When Ru$_{2}$ScV in P4/mmm, #123 is calculated with r2SCAN meta-GGA, the reflectance (450 nm) is 63 %, the reflectance (550 nm) is 62 %, the reflectance (633 nm) is 60 % and the reflectance (650 nm) is 59 %.

We ran r2SCAN meta-GGA on CuGaHf in P6$_{3}$/mmc, #194 and found that its reflectance (450 nm) is 38 %, its reflectance (550 nm) is 43 %, its reflectance (633 nm) is 50 % and its reflectance (650 nm) is 51 %.

We ran r2SCAN meta-GGA on S$_{2}$SbTi in C2/c, #15 and found that its reflectance (450 nm) is 38 %, its reflectance (550 nm) is 49 %, its reflectance (633 nm) is 53 % and its reflectance (650 nm) is 54 %.

When Zr2BS in R-3m is calculated with r2SCAN meta-GGA, the reflectance (450 nm) is 44 %, the reflectance (550 nm) is 42 %, the reflectance (633 nm) is 43 % and the reflectance (650 nm) is 43 %.

When Ca3Ag9In2 in Immm is calculated with r2SCAN meta-GGA, the reflectance (450 nm) is 71 %, the reflectance (550 nm) is 78 %, the reflectance (633 nm) is 79 % and the reflectance (650 nm) is 79 %.

When IrPt$_{4}$Rh$_{4}$ in I4/mmm, #139 is calculated with r2SCAN meta-GGA, the reflectance (450 nm) is 75 %, the reflectance (550 nm) is 79 %, the reflectance (633 nm) is 80 % and the reflectance (650 nm) is 80 %.

When Cu$_{4}$Ge$_{4}$Nd$_{3}$ in Immm, #71 is calculated with r2SCAN meta-GGA, the reflectance (450 nm) is 48 %, the reflectance (550 nm) is 46 %, the reflectance (633 nm) is 45 % and the reflectance (650 nm) is 47 %.

We ran r2SCAN meta-GGA on WMo2MnB4 in Amm2 and found that its reflectance (450 nm) is 52 %, its reflectance (550 nm) is 58 %, its reflectance (633 nm) is 58 % and its reflectance (650 nm) is 58 %.

When Ti2NbSe6 in C2/m is calculated with r2SCAN+rVV10, the reflectance (450 nm) is 26 %, the reflectance (550 nm) is 25 %, the reflectance (633 nm) is 44 % and the reflectance (650 nm) is 46 %.

When Au$_{3}$Ga$_{4}$RhSr$_{2}$ in P-4m2, #115 is calculated with r2SCAN meta-GGA, the reflectance (450 nm) is 57 %, the reflectance (550 nm) is 64 %, the reflectance (633 nm) is 68 % and the reflectance (650 nm) is 68 %.

When GeYb$_{2}$ in Pnma, #62 is calculated with r2SCAN meta-GGA, the reflectance (450 nm) is 49 %, the reflectance (550 nm) is 46 %, the reflectance (633 nm) is 47 % and the reflectance (650 nm) is 45 %.

We ran r2SCAN+rVV10 on Sr2Eu2P2O in I4/mmm and found that its reflectance (450 nm) is 29 %, its reflectance (550 nm) is 25 %, its reflectance (633 nm) is 22 % and its reflectance (650 nm) is 22 %.

When CoCuRhTi in Pmmm, #47 is calculated with r2SCAN meta-GGA, the reflectance (450 nm) is 68 %, the reflectance (550 nm) is 67 %, the reflectance (633 nm) is 65 % and the reflectance (650 nm) is 65 %.

We ran r2SCAN meta-GGA on Ba$_{2}$In$_{5}$Mg$_{3}$ in P-4m2, #115 and found that its reflectance (450 nm) is 60 %, its reflectance (550 nm) is 60 %, its reflectance (633 nm) is 59 % and its reflectance (650 nm) is 60 %.

We ran r2SCAN meta-GGA on AsDyPt in P6$_{3}$/mmc, #194 and found that its reflectance (450 nm) is 40 %, its reflectance (550 nm) is 43 %, its reflectance (633 nm) is 45 % and its reflectance (650 nm) is 45 %.

We ran r2SCAN meta-GGA on PtSiTb in Pnma, #62 and found that its reflectance (450 nm) is 40 %, its reflectance (550 nm) is 45 %, its reflectance (633 nm) is 47 % and its reflectance (650 nm) is 47 %.

We ran r2SCAN meta-GGA on AgSnTh in P6$_{3}$/mmc, #194 and found that its reflectance (450 nm) is 52 %, its reflectance (550 nm) is 50 %, its reflectance (633 nm) is 53 % and its reflectance (650 nm) is 52 %.

When N$_{2}$PTi$_{3}$ in P6$_{3}$/mmc, #194 is calculated with r2SCAN meta-GGA, the reflectance (450 nm) is 56 %, the reflectance (550 nm) is 67 %, the reflectance (633 nm) is 74 % and the reflectance (650 nm) is 74 %.

When AgAu$_{6}$Ge in P4/mmm, #123 is calculated with r2SCAN meta-GGA, the reflectance (450 nm) is 56 %, the reflectance (550 nm) is 62 %, the reflectance (633 nm) is 70 % and the reflectance (650 nm) is 71 %.

When Ag$_{3}$SrZn in P6$_{3}$/mmc, #194 is calculated with r2SCAN meta-GGA, the reflectance (450 nm) is 67 %, the reflectance (550 nm) is 73 %, the reflectance (633 nm) is 77 % and the reflectance (650 nm) is 77 %.

When Cu$_{2}$Zn$_{9}$Zr in P6/mmm, #191 is calculated with r2SCAN meta-GGA, the reflectance (450 nm) is 65 %, the reflectance (550 nm) is 69 %, the reflectance (633 nm) is 64 % and the reflectance (650 nm) is 63 %.

When BaCo$_{2}$In$_{9}$ in P6/mmm, #191 is calculated with r2SCAN meta-GGA, the reflectance (450 nm) is 63 %, the reflectance (550 nm) is 59 %, the reflectance (633 nm) is 61 % and the reflectance (650 nm) is 62 %.

We ran r2SCAN meta-GGA on MgRu$_{5}$Si$_{4}$ in P4/mmm, #123 and found that its reflectance (450 nm) is 40 %, its reflectance (550 nm) is 37 %, its reflectance (633 nm) is 37 % and its reflectance (650 nm) is 39 %.

We ran r2SCAN meta-GGA on Ho3Cu4Sn4 in C2/m and found that its reflectance (450 nm) is 50 %, its reflectance (550 nm) is 49 %, its reflectance (633 nm) is 48 % and its reflectance (650 nm) is 48 %.